Fm-3m Co(111) on Fm-3m Cu(111), fit 4 / r2SCAN+rVV10 / work of separation W_sep: 3.67 J m⁻² / shortest film–substrate distance: 2.32 Å / contact potential: 0.157 eV
TiAl(101) [P4/mmm] on top of TiGe2(001) [Fddd] / r2SCAN+rVV10 / work of separation W_sep: 3.60 J m⁻² / shortest film–substrate distance: 2.63 Å / contact potential: 0.133 eV
Fm-3m Fe3Si(110) on Pm-3m TaIr3(100), fit 3 / r2SCAN+rVV10 / work of separation W_sep: 5.11 J m⁻² / shortest film–substrate distance: 2.36 Å / contact potential: -0.184 eV
TiN(100) [Fm-3m] on top of MgTa2O6(100) [P42/mnm] / r2SCAN+rVV10 (remark: this method failed a lab check: work of separation) / work of separation W_sep: 0.838 J m⁻²
NbAs2(20-1) [C2/m] on top of Ga7Te10(01-12) [R32] / r2SCAN+rVV10 (remark: this method failed a lab check: work of separation) / work of separation W_sep: 0.862 J m⁻²
I-42d CdGeAs2(101) on Pn-3m Cu2O(110) / r2SCAN+rVV10 / work of separation W_sep: 1.04 J m⁻² / shortest film–substrate distance: 2.22 Å / interface dipole barrier: -0.156 eV
Bi2Se3(0001) [R-3m] on top of CsN3(101) [I4/mcm], coincidence cell 2 / r2SCAN+rVV10 / work of separation W_sep: 0.180 J m⁻² / shortest film–substrate distance: 3.12 Å / interface dipole barrier: 0.216 eV
InSiTe3(0001) [P-31m] on top of HfS2(0001) [P-3m1] / r2SCAN+rVV10 / work of separation W_sep: 0.238 J m⁻² / shortest film–substrate distance: 3.59 Å / interface dipole barrier: -0.127 eV
Immm LiC(011) on I-42d CuGaS2(110) / r2SCAN+rVV10 / work of separation W_sep: 0.951 J m⁻² / shortest film–substrate distance: 1.92 Å / interface dipole barrier: -2.30 eV
Xe(100) [Fm-3m] on top of SiB3(010) [Imma], coincidence cell 4 / r2SCAN+rVV10 / work of separation W_sep: 0.162 J m⁻² / shortest film–substrate distance: 3.14 Å / interface dipole barrier: -0.992 eV
I-42d CuGaS2(110) on Cc Cu2SiS3(010) / r2SCAN+rVV10 / work of separation W_sep: 1.39 J m⁻² / shortest film–substrate distance: 2.20 Å / interface dipole barrier: -0.436 eV
C2/c CaAl4O7(110) on P4/nmm SnO(001) / r2SCAN+rVV10 / work of separation W_sep: 0.594 J m⁻² / shortest film–substrate distance: 2.17 Å / interface dipole barrier: -0.267 eV
TiN(001) on La2SiO5(100) (X1 oxyorthosilicate structure) / r2SCAN+rVV10 (remark: this method failed a lab check: a work of adhesion's change between two substrates) / work of separation W_sep: 1.16 J m⁻² / work of adhesion (capped at twice the metal surface energy): 1.16 J m⁻² / equilibrium contact angle: 111 degrees
Ni3Ge(111) [Pm-3m] on top of Bi2Se3(0001) [R-3m] / r2SCAN+rVV10 (remark: this method failed a lab check: work of separation) / work of separation W_sep: 0.869 J m⁻²
La2O3(0001) [P-3m1] on top of AgCd2GaS4(010) [Pmn21] / r2SCAN+rVV10 / work of separation W_sep: 0.960 J m⁻² / shortest film–substrate distance: 2.22 Å / interface dipole barrier: -1.25 eV
film of TiN(001) on Sn-terminated Ti2SnC(0001) / r2SCAN+rVV10 / work of separation W_sep: 1.48 J m⁻² / work of adhesion (capped at twice the metal surface energy): 1.48 J m⁻² / equilibrium contact angle: 99.6 degrees / separation between the metal and substrate slabs: 2.90 Å
AgInO2(01-12) [R-3m] on top of SnO2(100) [P42/mnm], coincidence cell 3 / r2SCAN+rVV10 / work of separation W_sep: 1.16 J m⁻² / shortest film–substrate distance: 2.08 Å / interface dipole barrier: -1.13 eV
P6/mmm ThIr5(10-10) on P-3m1 SrMg2As2(10-11) / r2SCAN+rVV10 (remark: this method failed a lab check: work of separation) / work of separation W_sep: 1.72 J m⁻²
film of Sn(100) on La2O3(0001) / r2SCAN+rVV10 (remark: this method failed a lab check: a work of adhesion's change between two substrates) / work of separation W_sep: 0.540 J m⁻² / work of adhesion (capped at twice the metal surface energy): 0.542 J m⁻² / equilibrium contact angle: 95.0 degrees
Pnma SnS(100) on P-4m2 HgCdTe2(100) [zincblende (110)] / r2SCAN+rVV10 / work of separation W_sep: 0.253 J m⁻² / shortest film–substrate distance: 3.49 Å / interface dipole barrier: -0.123 eV
film of Pt(001) on La2SiO5(−101) / r2SCAN+rVV10 (remark: this method failed a lab check: a work of adhesion's change between two substrates) / work of separation W_sep: 1.21 J m⁻² / work of adhesion (capped at twice the metal surface energy): 1.21 J m⁻² / equilibrium contact angle: 121 degrees
Fe2B(101) [I4/mcm] on top of MgSiN2(100) [Pna21] / r2SCAN+rVV10 (remark: this method failed a lab check: work of separation) / work of separation W_sep: 2.22 J m⁻²
FePt(001) [P4/mmm] on top of TiC(100) [Fm-3m] / r2SCAN+rVV10 / work of separation W_sep: 3.52 J m⁻² / shortest film–substrate distance: 2.00 Å / contact potential: -0.0860 eV
Cs2PtCl6(111) [Fm-3m] on top of Cs2SnCl6(111) [Fm-3m] / r2SCAN+rVV10 / work of separation W_sep: 0.339 J m⁻² / shortest film–substrate distance: 3.60 Å / interface dipole barrier: 0.0834 eV
Fm-3m ZrO2(110) on F-43m TiCoSb(110) / r2SCAN+rVV10 / work of separation W_sep: 1.68 J m⁻² / shortest film–substrate distance: 1.90 Å / interface dipole barrier: -1.59 eV
film of Sn(100) on Ta-terminated tungsten carbide-structured TaN(10−12) / r2SCAN+rVV10 / work of separation W_sep: 2.86 J m⁻² / equilibrium contact angle: 0 degrees / separation between the metal and substrate slabs: 2.02 Å
Co(100) [Fm-3m] on top of Fe3Si(100) [Fm-3m] / r2SCAN+rVV10 / work of separation W_sep: 4.55 J m⁻² / shortest film–substrate distance: 2.29 Å / contact potential: 0.208 eV
La3TaO7(100) [Cmcm] on top of SrBi2Ta2O9(100) [Cmc21] / r2SCAN+rVV10 / work of separation W_sep: 1.29 J m⁻² / shortest film–substrate distance: 2.04 Å / interface dipole barrier: -1.37 eV
P2/c MgWO4(010) on P42/mnm TiO2(100) / r2SCAN+rVV10 / work of separation W_sep: 0.426 J m⁻² / shortest film–substrate distance: 2.05 Å / interface dipole barrier: -0.506 eV
Co2MnSi(111) [Fm-3m] on top of NdMg2(111) [Fd-3m] / r2SCAN+rVV10 / work of separation W_sep: 3.16 J m⁻² / shortest film–substrate distance: 2.48 Å / contact potential: 0.764 eV
PrN(100) [Fm-3m] on top of TiO2(100) [P42/mnm] / r2SCAN+rVV10 / work of separation W_sep: 0.810 J m⁻² / shortest film–substrate distance: 2.57 Å / interface dipole barrier: -2.25 eV
In(110) [I4/mmm] on top of Pt2Ge(10-11) [P-62m] / r2SCAN+rVV10 / work of separation W_sep: 2.54 J m⁻² / shortest film–substrate distance: 2.67 Å / contact potential: -1.00 eV